With HSE06, we obtain for Si substituting for As (site 3 of 6) in GaBAs2 (P3m1) (1 in 24) (remark: doubtful) a calculated widest gap near the Fermi level of 1.015 eV.

With r2SCAN+D3(BJ)-ATM+SOC, we obtain for tantalum on the yttrium site in AlB2-type yttrium diboride (1 of 8 replaced) a density of states within about 0.4 eV of the Fermi level of 0.238 states/eV per atom.